First-principles data

Cr₄SnS₈ (F-43m), (110) surface plane, 10.6 Å thin film; DFT-PBEsol; density of states within about 0.2 eV of the Fermi energy 0.412 states/eV per atom; spin polarization around the Fermi energy 77.02 %; largest single-site spin moment (m_max) 2.595 μ_B